HfCu2Rb2S4 (space group C222), -1.5% uniaxial strain along [001]; LDA+U; calculated band gap E_g 2.3 eV
ZnMgS2 (space group Pmc2_1); GGA-PBEsol; calculated band gap E_g 2.6 eV
NaKRbAs (space group P6_3mc), on the lattice of RbKNaSb; HSE; calculated band gap E_g 0.4 eV
33R-carborundum, -1% biaxial strain in the (11-20) plane; DD-r2SCANH; calculated band gap E_g 3.1 eV [experiment: unstrained SiC (33R, R3m): band gap 3.0 eV]